First-principles data

## NiPS3 (nickel hexathiohypodiphosphate) (R-3), at 600 K
r2SCAN+rVV10 results
upper cut-off frequency enclosing 50% of the integrated spectral thermal conductivity κ(ω) for 100 nm grains: 70 cm⁻¹
upper cut-off frequency enclosing 90% of the integrated spectral thermal conductivity κ(ω) for 100 nm grains: 127 cm⁻¹

## Rb2ZnGeSe4 (I-42m), at 300 K
r2SCAN+rVV10 results
median group velocity of heat-carrying phonons along the direction of highest thermal conductivity: 1.6 km/s
median phonon lifetime (heat-carrying modes, κ_max direction): 5.5 ps

## Sr4Cu2O7 (P21/c), electrons
HSE06 + SOC results
thermoelectric power (TEP) at 600 K with doping of 1e+18 per cubic centimetre: -736 μV K⁻¹
thermoelectric power (TEP) at 600 K with doping of 1e+19 per cubic centimetre: -537 μV K⁻¹
thermoelectric power (TEP) at 600 K with doping of 1e+20 per cubic centimetre: -339 μV K⁻¹
thermoelectric power (TEP) at 600 K with doping of 1e+21 per cubic centimetre: -142 μV K⁻¹

## SnBaS3 (Pnma), holes
HSE06 + SOC results
thermoelectric power (TEP) at 300 K with doping of 1e+18 per cubic centimetre: 612 μV K⁻¹
thermoelectric power (TEP) at 300 K with doping of 1e+19 per cubic centimetre: 415 μV K⁻¹
thermoelectric power (TEP) at 300 K with doping of 1e+20 per cubic centimetre: 221 μV K⁻¹
thermoelectric power (TEP) at 300 K with doping of 1e+21 per cubic centimetre: 51 μV K⁻¹

## W2OF8 (P1)
r2SCAN+U+rVV10 results
mean W on-site force constant: 756 N/m
mean O on-site force constant: 298 N/m
mean F on-site force constant: 176 N/m

## BiCa4AsO (I4mm), electron carriers
r2SCAN + SOC results
maximum PF/τ at 300 K: 3.8 ×10¹⁰ W/(m K² s)
maximum PF/τ at 600 K: 12 ×10¹⁰ W/(m K² s)
maximum PF/τ at 900 K: 23 ×10¹⁰ W/(m K² s)

## HfAsO4F (C2/m), at 300 K
DFT (r2SCAN) results
a-axis lattice thermal conductivity: 5.0 W/m-K
b-axis lattice thermal conductivity: 4.6 W/m-K
κL along c: 4.4 W/m-K

## LiAgGa2Te4 (I-4)
r2SCAN+rVV10 results
rms vibrational amplitude of lithium in the c direction at 298 K: 0.179 Å
u_rms of Li perpendicular to c at 298 K: 0.163 Å
rms vibrational amplitude of silver in the c direction at 298 K: 0.170 Å
u_rms of Ag perpendicular to c at 298 K: 0.165 Å
rms vibrational amplitude of gallium in the c direction at 298 K: 0.121 Å
u_rms of Ga perpendicular to c at 298 K: 0.126 Å